Simulation summary

With r2SCAN+SOC, we obtain for C (space group Fd-3m) a depth of the split-off band below the valence-band maximum of 0.013 eV, a hole-band spin splitting of 0.00 meV, a linear spin-splitting coefficient for holes of 0.00 eV Å, a conduction-band spin splitting Δ_c of 0.00 meV and a k-linear conduction-band spin-splitting coefficient of 0.00 eV Å. Calculations on orthorhombic Zr3Mn2Ga6 (space group Pmmn, No. 59) with r2SCAN yield a mean net atomic charge of Zr from Bader analysis of 1.34 e, a mean net atomic charge of Mn from Bader analysis of 0.17 e and a mean net atomic charge of Ga from Bader analysis of -0.72 e.